Calculated properties

formula & system & theory & remark & result \\
\hline
the aqueous cleavage of the Si-Si bond of SiH(SiH3)2-SiH3 (a cluster model of silicon) by F⁻ & 4 further explicit waters, etchant at 1 mol/L, associative path & DLPNO-CCSD(T)/CBS//B3LYP-D4 plus ωB97M-V/SMD solvation & this method missed its lab check & Gibbs energy change ΔG for forming the prereaction complex from the separated reactants at 25 °C 30.8 kJ mol⁻¹; activation free energy from the separated reactants to the first transition state (Si–F bond formation) at 25 °C 69.9 kJ mol⁻¹; Gibbs free energy at 25 °C of adduct intermediate Int1 referenced to the infinitely separated reactants 63.0 kJ mol⁻¹; ΔG(separated reactants → Int2) at 25 °C, with the bond cleaved and a new substituent on the central atom 114.2 kJ mol⁻¹; Gibbs energy at 25 °C of the third reaction intermediate (bond broken, new group bonded to the center) minus that of the separated reactants 121.0 kJ mol⁻¹; ΔG(isolated reactants → H-transfer TS4) at 25 °C 124.1 kJ mol⁻¹ \\
aqueous Ti–N bond cleavage by H2O2 (O–O bond intact) in the TiF3-NH2 cluster model of an oxidized titanium nitride surface & 3 added explicit waters, c(etchant) = 1 mol/L, via initial addition of the new group to the metal & r2SCAN-D4/SMD//B3LYP-D4 & this method missed its lab check; includes the metal's uptake of water; the metal may hold too few waters & Gibbs energy change ΔG for forming the prereaction complex from the separated reactants at 25 °C -107.4 kJ mol⁻¹; Gibbs free energy of the first intermediate (bond intact, new non-water ligand on the metal) relative to the separated reactants at 25 °C -100.9 kJ mol⁻¹; Gibbs energy ΔG at 25 °C of transition state 2 (3 hydrogen transfers) referenced to infinitely separated reactants -94.1 kJ mol⁻¹; ΔG(separated reactants → Int2) at 25 °C, with the bond still intact and a new ligand other than water on the metal -133.0 kJ mol⁻¹; TS3 free energy vs. free reactants (H transfer with Ti-N bond rupture, 25 °C) -91.9 kJ mol⁻¹; Gibbs free energy change from the separated reactants to the product complex at 25 °C -157.4 kJ mol⁻¹ \\